Computed values

| crystal | case | theory | remark | result |
|---|---|---|---|---|
| non-crystalline SiO2 with 4.1 surface OH groups per square nanometer | reaction O-[C3H9Si]* + Si(NCO)4 → O-Si(NCO)3* + [C3H9Si]NCO at a full inhibitor layer of (dimethylamino)trimethylsilane (bound by SiMe3(NMe2) + H* → SiC3H9* + C2H7N; 2.8 per nm²), lateral cell area: 1.45 nm² | rev-vdW-DF2//r2SCAN+rVV10 | not checked against measurements; an unconfirmed saddle; one patch of a glass that a learned potential made; the slab has a lower form | apparent barrier (transition state vs. separated reactants) 1.88 eV; energy barrier with respect to the adsorbed state 2.48 eV |
| NH2/NH-terminated amorphous Si3N4 (4.3 NH2/nm², 4.3 NH/nm²) | reaction N-H* + Cu(hfac)2 → N-Cu(hfac)* + Hhfac (Cu(hfac)2 = bis(hexafluoroacetylacetonato)copper), lateral cell area: 2.33 nm² | rev-vdW-DF2//r2SCAN+rVV10 | r2SCAN+rVV10 missed its lab check on barriers; an unconfirmed saddle; its edge-sharing tetrahedra may be unusually reactive; one patch of a glass that a learned potential made; the saddle may be that of another motion; the slab has a lower form | apparent barrier (transition state vs. separated reactants) -0.31 eV |
| bare Pt(111) | reaction Ru(acac)2(CO)2 → C12H13O6Ru* + H* (by C-H scission; Ru(acac)2(CO)2 = bis(acetylacetonato)dicarbonylruthenium), 1.67 nm² cell | RPBE//r2SCAN+rVV10 | r2SCAN+rVV10 missed its lab check on barriers; its electronic state is in doubt | apparent barrier (transition state vs. separated reactants) 1.96 eV |
| hydroxylated hexagonal La2O3(0001) (10.0 OH/nm²) | reaction O-H* + MoCl5 → O-MoCl4* + HCl at a full inhibitor layer of butanethiol (bound by BuSH + OH* → C4H9S* + H2O; 5.8 per nm²), lateral cell area: 1.20 nm² | r2SCAN+rVV10 | not checked against measurements; from a constrained structure, not a true saddle; the slab has a lower form; the surface has many forms, and lower ones may exist | apparent barrier (transition state vs. separated reactants) 3.94 eV; energy barrier with respect to the adsorbed state 4.48 eV; ΔE_TS, inhibited minus uninhibited surface, each at its best site 7.62 eV |